formula & system & method & remark & result \\
\hline
amorphous InGaZnO4 of low density (5.24 g/cm³) & O atom (neighbours Ga at 1.86 Å (which has 4 O), In at 2.03 Å (4 O), Zn at 2.14 Å (4 O); 2.02 Å from the defect) at an O vacancy holding one H (charge +1; as H on metal; the missing O was bonded to 1 In, 2 Ga and 1 Zn; nearest metals Ga at 2.0 Å, Ga at 2.0 Å, Zn at 2.1 Å, In at 2.4 Å and Zn at 3.7 Å) & LAK ΔSCF on r2SCAN geometries & not checked against measurements; a learned potential made the glass; the structure isn't a minimum in HSE06; without the cell's charged background, about 0.2 eV higher per unit of positive charge & ΔBE(O 1s) relative to the O mean in the defect-free film -0.11 eV \\
hydroxylated α-cristobalite SiO$_2$(101) (single silanols, 4.9 OH/nm²) & surface O atom (bonded to Si, and to Hf of the adsorbate; 0.3 Å below the adsorbate-free surface's top heavy atom) beside the adsorbed product of the step O-HfCl(OH)2* + H2O → O-Hf(OH)3* + HCl (earlier: HfCl4 binds at O-H and loses Cl as HCl, then H2O replaces the grafted group's Cl with OH, releasing HCl (twice)), coverage 0.61 per nm² & PBEsol ΔSCF on r2SCAN+rVV10 geometries & its lab check passed, but had no case like this; the product may have lower forms & binding energy E$_b$ of the oxygen 1s level with respect to the vacuum level of the surface without adsorbates (calibrated to one measured line) 537.21 eV; O 1s binding energy shift relative to the substrate peak -0.73 eV \\